DFT results

When a (0001)-oriented Ti2Al2C surface (P-3m1) is calculated with PET-MAD, on structures that it relaxed and DFT didn't (remark: on (0001), nearest to Al), the MLIP activation barrier E_a for H2 dissociation from the gas phase at MLIP-optimized geometries is 0.71 eV and the E_TS for H2 dissociation (relaxed and evaluated with an ML potential) is 0.71 eV.